According to HISS, V_O with added N near the a-Al2O3/a-InGa3Zn2O8 interface (5.2 Å into the a-Al2O3 from interface 1) (remark: one site in one model; shallow levels aren't counted; the defect moves or rebonds away from this site; includes a wider rearrangement of the stack; a more oxidized form may be more stable) has a thermodynamically stable charge state with E_F at the valence band maximum of amorphous InGa3Zn2O8 of 5 e.